Computed values

Crystal & Space group & Case & Theory & Remark & Highest zone-center phonon [cm-1] \\
\hline
SrZrO$_{3}$ & No. 221 & at 20 gigapascals & MACE-MPA-0 (machine-learned potential) & without LO-TO splitting & 707 \\
L12 LaPb$_{3}$ & No. 221 & - & DFT (PBE) & without LO-TO splitting & 110 \\
MgCd$_{2}$S$_{2}$Se & No. 156 & -1.6% equibiaxial strain in (11$\bar{2}$0) & MACE-MPA-0 (machine-learned potential) & without LO-TO splitting & 332 \\
GaBP2 & R3m & +1% uniaxial strain along [0001] & DFT-LDA & without LO-TO splitting & 719 \\